Computed values

formula  space group  system  method  remark  nuclear quadrupole coupling constant CQ of ⁴⁷Ti [MHz]
4H-SiC  P6₃mc, No. 186  Cl-for-C substitution next to a Ti-for-Si substitution, 4H polytype, charge -1, spin 1, on the quasi-cubic site of C and the quasi-cubic site of Si, about Cs symmetry, nucleus: Ti with 4 C at 2.05 to 2.47 Å and 1 Cl at 2.37 Å, part of the defect and with the most spin  PBEsol on HSE06 geometries  not checked against measurements  39.8
monoclinic ZrO2  P21/c  Ti on Zr's site next to interstitial F, charge -2, spin 1/2, about C1 symmetry, nucleus: Ti with 7 O at 1.97 to 2.44 Å, part of the defect and with the most spin  DD-PBE0 on HSE06 geometries  not checked against measurements  38.0